| Compound | Symmetry | Theory | Result |
|---|---|---|---|
| Sr$_7$Mg | P4/mmm, #123 | r2SCAN | formation energy 0.00 eV/atom |
| Ti2MoZnC2 | P-3m1 | r2SCAN | formation energy -0.58 eV/atom |
| Ni2ZnGe | Fm-3m | r2SCAN | root-mean-square Fermi velocity 7.02 10⁵ m/s |
| Rb$_2$K$_2$I | P-3m1, #164 | r2SCAN+rVV10 | highest plasma frequency of any direction 3.44 eV; ratio of the middle to the lowest plasma frequency 8.0 |
| LaCrC$_2$ | Pnma, #62 | r2SCAN | spin polarisation of the current, negative for the minority spin 0.0 %; lowest plasma frequency of any direction 1.42 eV; highest plasma frequency of any direction 2.05 eV; resistivity times mean free path 52.2 10⁻¹⁶ Ω m²; resistivity times mean free path, along the best axis 37.7 10⁻¹⁶ Ω m²; resistivity times mean free path, along the worst axis 69.9 10⁻¹⁶ Ω m² |
| LuZn3Ga | I4mm | r2SCAN | density 8.52 g/cm³; energy above competing phases 27 meV/atom; cohesive energy 2.69 eV/atom; states at Fermi level 0.31 per eV per atom |
| PdCu3N | Pm-3m | r2SCAN | formation energy 0.05 eV/atom |
| YAu$_2$Zn | Fm-3m, #225 | r2SCAN, from the optical spectrum | plasma energy of the free electrons 6.77 eV |
| Ba3SnS4 | R3m | r2SCAN+rVV10 | density-of-states mass of the electrons 2.20 mₑ; electron mass in the lightest direction 0.75 mₑ; electron mass in the heaviest direction 0.93 mₑ; electrons' distance to the next band at their edge 0.11 eV; density-of-states mass of the holes 0.41 mₑ; hole mass in the lightest direction 0.36 mₑ |
| Rb2KBiBr6 | Fm-3m | r2SCAN+rVV10 | volume 40.3 Å³/atom |
| LiPt$_2$Be | P4/mmm, #123 | r2SCAN | net magnetic moment 0.00 μB/atom |
| ScMgH$_4$ | P4/mmm, #123 | r2SCAN | formation energy -0.45 eV/atom |
| K$_2$SnO$_2$ | Pbcn, #60 | r2SCAN | density 3.47 g/cm³; energy above competing phases 15 meV/atom; cohesive energy 3.67 eV/atom |
| Ba2CaWO6 | Fm-3m | HSE06 | net magnetic moment 0.00 μB/atom |
| NaTlO | R3m | r2SCAN+rVV10 | lowest optical vibration at Γ 113 cm⁻¹; highest vibration at Γ, with the longitudinal shift 440 cm⁻¹; lowest polar vibration 113 cm⁻¹; static birefringence 1.09 |
| KW$_2$O$_6$ | Fm-3m, #225 | PBEsol, at 300 K with vibrations | volume at 300 K with vibrations by PBEsol 12.84 Å³ per atom |